phonons at Γ and the response to a field (r²SCAN) predicts that ordered CuGa0.5Al0.5O2 (P-3m1, trigonal) (temperature: 300, bands: hse06, carriers: holes, doping: 19) has a static permittivity, as AMSET was given it of 9.4 and a polar phonon's effective energy of 78 meV. r2SCAN predicts that S4Sc3 (Cmmm, orthorhombic) has a plasma energy in r2SCAN of 3.66 eV, a resistivity at 300 K of a square wire 8 nm wide in r2SCAN of 44.8 μΩ cm, a phonon-limited resistivity at 77 K by Ziman's formula in r2SCAN of 2.13 μΩ cm, a Drude lifetime of the electrons at 300 K in r2SCAN of 15.8 fs, a rise of the phonon-limited resistivity with temperature at 300 K in r2SCAN of 0.396 % per K and a ratio of the highest to the lowest resistivity by direction in r2SCAN of 1.05. r²SCANh predicts that Mg4TeSe2S (P-4m2) has an electronic permittivity of 4.28, a lowest optical vibration at Γ of 55 cm⁻¹ and a highest vibration at Γ, with the longitudinal shift of 366 cm⁻¹. isotropic Eliashberg theory in r²SCAN gives N2OZr6 (Pnnm, orthorhombic) a superconducting temperature by isotropic Eliashberg theory in r2SCAN of 4.5 K. r2SCAN predicts that cubic pyrochlore calcium pyrotantalate has a net moment of 0.0 μB/atom. r2SCAN predicts that the (130) surface of InSn3Y2 (Cmmm, orthorhombic) has a surface energy of 0.8 J/m2. HSE06 predicts that Mg4O9Sb2 (P-3c1, trigonal) has a calculated band gap of 4.9 eV. HSE06 gives AgBS2 (I-42d, tetragonal) a calculated least direct gap of 3.14 eV and a calculated band gap with spin-orbit coupling of 3.00 eV. r2SCAN predicts that CuF6Pt (P-1, triclinic) has a shear modulus of 18 GPa and a Young's modulus of 48 GPa. PBEsol gives the (104) surface of Ni3RhGa4 (P4/mmm) (no spin) a work function of 4.9 eV. r2SCAN gives As2Be2Ca (P-3m1, trigonal) a bulk modulus of 75 GPa. r2SCAN gives AgInO8Se2 (C2/m, monoclinic) a static permittivity of 8. r2SCAN predicts that the (021) surface of Ca3HgO4 (Pmmn) has a surface energy of 0.5 J/m2. AMSET without the carriers' screening of phonons (r²SCAN's bands fitted to HSE06's, with spin-orbit coupling) predicts that ordered CdSe0.5S0.5 (I-42d, tetragonal) (temperature: 300, bands: hse06, carriers: electrons, doping: 19) has a Seebeck coefficient with 10¹⁹ electrons per cm³ at 300 K by AMSET of -93 μV/K, a peak power factor with electrons at 300 K by AMSET of 2.4 μW/(cm K²), a peak power factor with electrons at 300 K by AMSET along the best axis of 2.4 μW/(cm K²), a ratio of the best axis's peak power factor with electrons at 300 K by AMSET to the worst axis's at that doping of 1.0 and a peak figure of merit with electrons at 300 K for an assumed lattice of 0.07. r²SCAN+U gives MnCr3V4O16 (P2/m) an energy of formation of -2.3 eV/atom. an optimally tuned hybrid (PBE-based, with a spin-orbit correction) predicts that Hg2Nb2O7 (Fd-3m) has a calculated excess of the least direct gap over the band gap, by the optimally tuned hybrid of 0.58 eV. r2SCAN predicts that AsS3Sc4 (Cmmm, orthorhombic) has a shear modulus of 62 GPa and a Young's modulus of 154 GPa. r²SCAN+rVV10 predicts that the (023) surface of LaY2Te4 (Cmcm) has a surface energy of 0.6 J/m2. r2SCAN predicts that HfTa2 (P63/mmc) has a ratio of the second-greatest to the greatest of the three principal plasma energies of 1, a share of sunlight that a flat surface absorbs of 38 %, a transmittance of daylight through a film 200 nm thick of 0.00 %, a plasmonic quality −ε1/ε2 at 555 nm of 0.00, a reflectance at 555 nm of 56 % and a contrast of the reflectance between polarisations at 555 nm of 4 points. r2SCAN predicts that BaSr2O3 (Immm) has a shear modulus of 49 GPa and a Young's modulus of 124 GPa. r2SCAN predicts that VFeAs2 (P21/m) (wavelength: 633, thickness: 10) has a yellowness b* of 3, a chroma C* of 3, a share of sunlight that a flat surface absorbs of 49 %, a transmittance of daylight through a film 10 nm thick of 26 %, a width of the hyperbolic range of photon energy of 0.00 eV and a contrast of the reflectance between polarisations at 633 nm of 5 points. r2SCAN predicts that AlInSe4Zn (I-4, tetragonal) has a net moment of 0.0 μB/atom. r²SCAN, quasi-harmonic to first order gives Sc2Si (Pnma) a mean linear thermal expansion at 300 K by r2SCAN of 10.0 10⁻⁶/K, a mean linear thermal expansion from 300 to 1000 K by r2SCAN of 10.7 10⁻⁶/K, a mean Grüneisen parameter at 300 K by r2SCAN of 1.32 and a thermal pressure coefficient at 300 K by r2SCAN of 2.49 MPa/K. r2SCAN predicts that monoclinic double perovskite NbO6ScSr2 has a shear modulus of 89 GPa and a Young's modulus of 226 GPa.